First-principles data

According to r2SCAN meta-GGA, the (21-30) surface of Sm6Os5Be7 in P63/mcm has a surface formation energy of 1.26 J/m2.

At the r2SCAN meta-GGA level, the (0001) C3GeTa4 surface in P6_3/mmc, hexagonal shows a surface formation energy of 1.82 J/m2.